First-principles data

Crystal  Symmetry  System  Method  Remark  Result
4H-SiC  -  pair made of arsenic at the silicon position and vanadium at the silicon position, 4H polytype, charge 0, spin 1, on the hexagonal site of Si and the quasi-cubic site of Si, about Cs symmetry, nucleus: V with 4 C at 2.01 to 2.07 Å, part of the defect and with the most spin  r2SCAN on HSE06 geometries  -  Voronoi spin population of the atom 1.803 electrons
monoclinic HfO₂  P2₁/c  nearest-neighbor Nb_Hf–Sr_Hf pair, charge 0, spin 1/2, about C1 symmetry, nucleus: Hf with 7 O at 2.03 to 2.22 Å, 3.08 Å from the atom with the most spin  HSE  this charge is never the stable one  Voronoi spin population of the atom -0.004 electrons; atomic d spin population ρ_d (PAW sphere) -0.003 electrons
monoclinic ZrO2  P21/c  Pd on Zr's site, charge +1, spin 1/2, about C1 symmetry, nucleus: Zr with 7 O at 2.04 to 2.30 Å, 4.78 Å from the atom with the most spin  PBEsol on HSE06 geometries  a lower, rearranged state exists  Voronoi spin population of the atom 0.000 electrons